- potassium osmium hydride K3OsH7 (space group Fmm2): r2SCAN + SOC valence spin splitting 0.00 meV, conduction spin splitting 0.00 meV
- calcium nickel copper phosphide CaNiCuP2 (space group I-4m2): DFT-r2SCAN field gradient Vzz (P) 7.01 ×10²¹ V/m², field gradient's asymmetry (P) 0.06
- hafnium zinc germanide Hf4ZnGe (space group P4/mcc): DFT-r2SCAN interband ε2 (0.5 eV) 67, interband ε2 (0.75 eV) 35, interband ε2 (1 eV) 31, interband ε2 (1.25 eV) 27, interband ε2 (1.5 eV) 18, interband ε2 (2 eV) 14
- LuAu3Al7 (space group R-3c): DFT-r2SCAN elastic constant (C11) 182 GPa, elastic constant (C12) 77.6 GPa, elastic constant (C13) 71.4 GPa, elastic constant (C33) 239 GPa, elastic constant (C44) 80.6 GPa, elastic constant (C14) -1.9 GPa
- cesium silver lead bromide CsAgPb2Br6 (space group R3): r2SCAN+rVV10 field gradient Vzz (Cs) 6.44 ×10²¹ V/m², field gradient's asymmetry (Cs) 0.00, quadrupole coupling size (Cs) 0.534 MHz, highest NQR line (Cs) 0.114 MHz, field gradient Vzz (Ag) -0.34 ×10²¹ V/m², field gradient's asymmetry (Ag) 0.05
- SrCu3Ga2 intermetallic (space group Cmcm): DFT-r2SCAN bulk modulus 77 GPa
- ScNiPdAu (space group I-4m2): DFT-r2SCAN mean Bader charge (Sc) 1.63 e, mean Bader charge (Ni) -0.20 e, mean Bader charge (Pd) -0.62 e, mean Bader charge (Au) -0.81 e
- Zr2Pt2Zn3 intermetallic (space group C2/m): DFT-r2SCAN interband ε2 (3 eV) 13, interband ε2 (5 eV) 10
- ZrRhPtIn intermetallic (space group F-43m): DFT-r2SCAN interband ε2 (3 eV) 19, interband ε2 (5 eV) 10
- BaPd5In2 intermetallic (space group Immm): DFT-r2SCAN colour CIELAB (L*) 81, colour CIELAB (a*) 2, colour CIELAB (b*) 2, colour CIELAB (C*) 2
- BaCoZnGa2 intermetallic (space group P4/mmm): DFT-r2SCAN reflectance (450 nm) 52 %, reflectance (550 nm) 53 %, reflectance (633 nm) 52 %, reflectance (650 nm) 52 %
- barium lanthanum tantalum oxide Ba3LaTa3O12 (space group R3m): DFT-r2SCAN electron density of states mass 5.9 m_e, effective density of conduction states at 300 K 3.6e+20 per cm³, distance to the next conduction band 0.00 eV, hole mass 4.5 m_e, hole density of states mass 7.0 m_e, effective density of valence states at 300 K 4.7e+20 per cm³
- lanthanum rhodium gallium silicide LaRh2GaSi (space group P4/nmm): DFT-r2SCAN resistivity times mean free path along worst axis 26.7 ×10⁻¹⁶ Ω m²
- BaFe2AsP (space group I4mm): DFT-r2SCAN volume 20.4 Å³ per atom
- TaNb2Ir3 intermetallic (space group P4/mmm): DFT-r2SCAN interband ε2 (3 eV) 27, interband ε2 (5 eV) 14
- Sc6AsP2S3 (space group C2/m): DFT-r2SCAN formation energy -1.93 eV per atom
- potassium sodium strontium chloride KNaSrCl4 (space group Imma): r2SCAN+rVV10 formation energy -2.46 eV per atom
- LaBiTe (space group Pnma): DFT-HSE06 calculated band gap 0.44 eV
- dysprosium nickel silicide Dy3Ni6Si2 (space group Im-3m): DFT-r2SCAN permittivity at 633 nm (ε1) -12, permittivity at 633 nm (ε2) 28
- CuMn7(PO4)12 (space group P1): DFT-HSE06 calculated band gap 0.27 eV
- HfNi3Ga2 (space group P63/mmc): DFT-r2SCAN electrons per atom (filled shells, Ga 4p) 2.5, band centre from the Fermi level (filled shells, Ga 4p) -3.88 eV
- NaMgTeI (space group P3m1): r2SCAN+rVV10 mean Bader charge (Na) 0.86 e, mean Bader charge (Mg) 1.62 e, mean Bader charge (Te) -1.61 e, mean Bader charge (I) -0.86 e
- hafnium vanadium boride Hf2VB2 (space group P4/mbm): DFT-r2SCAN sizes of spin moments (with spin-orbit coupling, V) 1.88 μB
- K3ScF6 (space group P21/c): DFT-r2SCAN electron density of states mass 0.60 m_e, effective density of conduction states at 300 K 1.2e+19 per cm³, distance to the next conduction band 0.17 eV, hole mass 27 m_e, hole density of states mass 26 m_e, effective density of valence states at 300 K 3.3e+21 per cm³
- Sr4Ni intermetallic (space group Cmce): r2SCAN+rVV10 permittivity at 633 nm (ε1) -7.8, permittivity at 633 nm (ε2) 8.9
- YSe2 (space group P21/c): DFT-HSE06 calculated least direct gap 1.61 eV, calculated band gap with spin-orbit coupling 0.53 eV
- K6Pd3Br4Cl8 (space group Amm2): r2SCAN+rVV10 shifted to the HSE06 gap refractive index at long wavelengths 1.78, electronic permittivity 3.18, refractive index at 589 nm 1.83, birefringence at long wavelengths 0.259, birefringence at 589 nm 0.312, onset of direct absorption at 1 per μm 3.66 eV
- RaBPO5 (space group P3_221): r2SCAN shifted to the HSE06 gap onset of direct absorption at 1 per μm 8.48 eV, calculated onset above band gap 1.36 eV, onset of direct absorption at 10 per μm 8.89 eV, direct absorption at 589 nm 0.00 per μm, efficiency of an ideal solar cell 0.5 μm thick by direct absorption 0.0 %
- calcium gold antimonide Ca3Au2Sb (space group P-3m1): DFT-r2SCAN formation energy -0.94 eV per atom
- V2Pd8Ag intermetallic (space group C2/m): DFT-r2SCAN net magnetic moment 0.33 μB per atom
- Fe2OBr3 (space group C2/m): DFT-HSE06 sizes of the largest moments within atomic spheres (Fe) 3.87 μB
- RbScTe2 (space group P63/mmc): r2SCAN+rVV10 nearest neighbours (Sc–Te) 2.96 Å, nearest neighbours (Rb–Te) 3.59 Å